Computed values

[HSE06 on r²SCAN geometries] amorphous 4:1:1 indium-gallium-zinc oxide, O atom (bonded to 2 In, 1 Ga and 1 Zn; 2.91 Å from the defect) at interstitial H (charge -1; as a hydroxyl; nearest metals In at 2.6 Å, In at 2.7 Å, In at 2.7 Å, In at 2.7 Å and In at 2.7 Å) (remark: such values missed their lab check; a learned potential made the glass; the structure isn't a minimum in HSE06; it may ionize in a larger cell; metals trap two of the electrons, and in HSE06 such forms are almost never as stable as charge +1): quadrupole coupling C_Q of ¹⁷O = -2.70 MHz
[r2SCAN] amorphous Ga-Zn oxide (Ga:Zn = 1:5), O atom (bonded to 4 Zn; 3.52 Å from the defect) at interstitial H (charge +1; as a hydroxyl; nearest metals Zn at 2.4 Å, Zn at 2.5 Å, Zn at 2.6 Å, Zn at 2.8 Å and Zn at 2.8 Å) (remark: such values missed their lab check; a learned potential made the glass): quadrupole coupling C_Q of ¹⁷O = -0.55 MHz, field-gradient asymmetry η = 0.79